Crystal & System & Functional & Remark & Normal stress (at 18% strain) [GPa] \\
\hline
Pb substituting for Cu at the Σ9 (221)[1-10] symmetric tilt grain boundary in fcc Cu & one Pb atom per 0.39 nm² of boundary, pulled along its normal at 0 K with the lateral lattice held, 80-site bicrystal 5.1 Å across at its narrowest with boundaries 12 Å apart, strain counted from the clean bicrystal's length, tension positive & r²SCAN & not fully relaxed; a rearranged structure's, as it has already given way in part & 7.5 \\